When a 3-atom Pt cluster on Si(100)-(2×1):H with one H on each dimer atom (lowest-energy motif found, surface reactions not excluded) is calculated with DFT-PBEsol (remark: the same calculation in r2SCAN+rVV10 missed its lab check; may include a change of the surface itself; it reacts with the surface, and a lower structure may well be missing; the program warned about an electronic state), the binding energy per atom against free atoms (positive if bound) is 5.99 eV. We ran HSE06+D3(BJ)//r2SCAN+rVV10 on Al_6 on single-layer MoS$_2$ (lowest-energy isomer identified, without surface reaction) (remark: the same calculation in r2SCAN+rVV10 missed its lab check; a larger cell may hold a lower, longer shape) and found that its binding energy per atom against free atoms (positive if bound) is 2.42 eV and its energy to split into adsorbed clusters of 4 and 2 atoms is 2.09 eV.